formula  case  theory  remark  result
SiO$_2$ (amorphous, dried, strained exposed Si, 1.4 free OH/nm²)  reaction O-H* + SiHCl3 → O-SiHCl2* + HCl, supercell area 1.45 nm², p$_{gas}$ = 10 Pa  transition-state theory on r2SCAN+rVV10  this method missed its lab check on sticking probabilities; a higher saddle may lie on the way; one patch of a glass that a learned potential made; the slab has a lower form; with estimated vibrations  log10 of the site-normalised net rate (s⁻¹) at 150 °C, parallel reactions not considered -5.2; log10 of the site-normalised net rate (s⁻¹) at 250 °C, parallel reactions not considered -4.3; log10 of the site-normalised net rate (s⁻¹) at 350 °C, parallel reactions not considered -3.7; log10 of the site-normalised net rate (s⁻¹) at 450 °C, parallel reactions not considered -3.2
a-Si$_3$N$_4$ with 4.3 NH$_2$/nm² and 4.3 NH/nm²  reaction Ru(PhEt)(Et-chd) → Ru(PhEt)* + Et-chd (Ru(PhEt)(Et-chd) = (1-ethyl-1,4-cyclohexadiene)(ethylbenzene)ruthenium) at a full inhibitor layer of acetic acid (bound by AcOH + NH2* → C2H3O2* + NH3; 4.3 per nm²), supercell area 1.16 nm², p$_{gas}$ = 10 Pa  transition-state theory on HSE06-D3(BJ)//r2SCAN+rVV10  not checked against measurements; a spectator ligand has slipped on or left its metal; crowded by its periodic images; from a constrained structure, not a true saddle; its edge-sharing tetrahedra may be unusually reactive; one patch of a glass that a learned potential made; the products lie above the transition state; the separated products may be too high; the slab has a lower form; with estimated vibrations  log10 of the site-normalised net rate (s⁻¹) at 150 °C, parallel reactions not considered -21.2; log10 of the site-normalised net rate (s⁻¹) at 250 °C, parallel reactions not considered -17.0; log10 of the site-normalised net rate (s⁻¹) at 350 °C, parallel reactions not considered -14.2